First-principles data

| crystal | space group | case | functional | separation between the conduction band edge and the lowest unoccupied d state (G0W0+SOC, r2SCAN+U starting point) [eV] |
|---|---|---|---|---|
| FeMoO4 | P2/c | start: r²SCAN+U | spin-polarised G0W0@r2SCAN+U (with r2SCAN+U's spin-orbit coupling added) | 0.00 |